Simulation summary

[r²SCAN] Nb₃Mo₃Al₂ (R32): formation energy = -0.26 eV/atom
[r²SCAN] MgZrO3 (R-3): calculated band gap = 5.10 eV
[r²SCAN] NiPdGe₂ (Pmc2₁), (110) face, no spin: work function = 4.71 eV
[HSE06] Cu₂CdSiTeS₃ (Cm): calculated least direct gap = 1.83 eV, calculated band gap with spin-orbit coupling = 1.73 eV